Simulation summary

Within DFT (r2SCAN), tetragonal Ti4Nb4Sn3 intermetallic (space group I4/mmm) is found to have a shear modulus of 57.4 GPa, a Young's modulus of elasticity of 151 GPa, a lateral contraction ratio ν of 0.32, a density ρ of 7.53 g/cm^3, a bulk modulus (K) of 140 GPa and a universal anisotropic index of 0.50.
Ba2HfS4 (space group I4/mmm) was studied in r²SCAN+rVV10, where its shear modulus equals 33.8 GPa, its Young's modulus of elasticity equals 86.2 GPa, its lateral contraction ratio ν equals 0.28, its density ρ equals 5.06 g/cm^3, its bulk modulus (K) equals 64.1 GPa and its universal anisotropic index equals 0.62.
trigonal CoNi intermetallic (space group P-3m1) was studied in DFT (r2SCAN), where its shear modulus equals 105 GPa, its Young's modulus of elasticity equals 271 GPa, its lateral contraction ratio ν equals 0.29, its density ρ equals 9.21 g/cm^3, its bulk modulus (K) equals 220 GPa and its universal anisotropic index equals 0.27. Measurements on CoNi (fcc, Fm-3m) find a shear modulus of 69.6 GPa and a Young's modulus of 183.4 GPa (tensile test).
monoclinic barium manganese selenide BaMnSe3 (space group C2/c) was studied in r²SCAN+rVV10, where its shear modulus equals 9.9 GPa, its Young's modulus of elasticity equals 27.7 GPa, its lateral contraction ratio ν equals 0.40, its density ρ equals 5.67 g/cm^3, its bulk modulus (K) equals 43.4 GPa and its universal anisotropic index equals 32.
Within r²SCAN+rVV10, UBi (space group R-3m) is found to have a shear modulus of 30.0 GPa, a Young's modulus of elasticity of 76.6 GPa, a lateral contraction ratio ν of 0.28, a density ρ of 11.2 g/cm^3, a bulk modulus (K) of 56.1 GPa and a universal anisotropic index of 3.3. Experimentally, UBi (sodium chloride structure, Fm-3m) has a density of 11.52 g/cm³.
Within DFT (r2SCAN), orthorhombic TiCo6Al5 intermetallic (space group Cmmm) is found to have a shear modulus of 123 GPa, a Young's modulus of elasticity of 300 GPa, a lateral contraction ratio ν of 0.22, a density ρ of 6.35 g/cm^3, a bulk modulus (K) of 178 GPa and a universal anisotropic index of 0.25.
orthorhombic NdAsS (space group Pnma) was studied in DFT (r2SCAN), where its shear modulus equals 53.7 GPa, its Young's modulus of elasticity equals 132 GPa, its lateral contraction ratio ν equals 0.23, its density ρ equals 6.11 g/cm^3, its bulk modulus (K) equals 82.5 GPa and its universal anisotropic index equals 0.37.
orthorhombic Ca8AgAl2 intermetallic (space group Immm) was studied in DFT (r2SCAN), where its shear modulus equals 17.1 GPa, its Young's modulus of elasticity equals 42.0 GPa, its lateral contraction ratio ν equals 0.23, its density ρ equals 2.29 g/cm^3, its bulk modulus (K) equals 25.6 GPa and its universal anisotropic index equals 0.42.
orthorhombic Rb4(O2)3 (rubidium sesquioxide) (space group Fdd2) was studied in DFT (r2SCAN), where its shear modulus equals 8.7 GPa, its Young's modulus of elasticity equals 23.5 GPa, its lateral contraction ratio ν equals 0.35, its density ρ equals 3.64 g/cm^3, its bulk modulus (K) equals 26.3 GPa and its universal anisotropic index equals 0.93. Measurements on Rb4(O2)3 (I-43d) find a density of 3.53 g/cm³ (273 K).
Within DFT (r2SCAN), rhombohedral Sc8As3PS4 (space group R-3m) is found to have a shear modulus of 67.1 GPa, a Young's modulus of elasticity of 164 GPa, a lateral contraction ratio ν of 0.22, a density ρ of 4.08 g/cm^3, a bulk modulus (K) of 97.1 GPa and a universal anisotropic index of 0.37.
hexagonal tantalum zinc carbide Ta2ZnC (space group P63/mmc) was studied in DFT (r2SCAN), where its shear modulus equals 110 GPa, its Young's modulus of elasticity equals 277 GPa, its lateral contraction ratio ν equals 0.26, its density ρ equals 12.8 g/cm^3, its bulk modulus (K) equals 194 GPa and its universal anisotropic index equals 0.14.
Within r²SCAN+U, TiV3O8 (space group P1) is found to have a shear modulus of 61.2 GPa, a Young's modulus of elasticity of 164 GPa, a lateral contraction ratio ν of 0.34, a density ρ of 3.92 g/cm^3, a bulk modulus (K) of 167 GPa and a universal anisotropic index of 0.28.
orthorhombic ZrAgInGa intermetallic (space group Pmmm) was studied in DFT (r2SCAN), where its shear modulus equals 52.9 GPa, its Young's modulus of elasticity equals 136 GPa, its lateral contraction ratio ν equals 0.28, its density ρ equals 8.31 g/cm^3, its bulk modulus (K) equals 104 GPa and its universal anisotropic index equals 0.19.
tetragonal WMnIr6 intermetallic (space group P4/mmm) was studied in DFT (r2SCAN), where its shear modulus equals 211 GPa, its Young's modulus of elasticity equals 521 GPa, its lateral contraction ratio ν equals 0.24, its density ρ equals 20.3 g/cm^3, its bulk modulus (K) equals 330 GPa and its universal anisotropic index equals 0.38.
tetragonal RhPdZnAl intermetallic (space group P4mm) was studied in DFT (r2SCAN), where its shear modulus equals 73.5 GPa, its Young's modulus of elasticity equals 195 GPa, its lateral contraction ratio ν equals 0.32, its density ρ equals 9.21 g/cm^3, its bulk modulus (K) equals 185 GPa and its universal anisotropic index equals 0.85.
rhombohedral Zr2MnZn16 intermetallic (space group R3m) was studied in DFT (r2SCAN), where its shear modulus equals 67.0 GPa, its Young's modulus of elasticity equals 167 GPa, its lateral contraction ratio ν equals 0.25, its density ρ equals 7.60 g/cm^3, its bulk modulus (K) equals 109 GPa and its universal anisotropic index equals 0.03.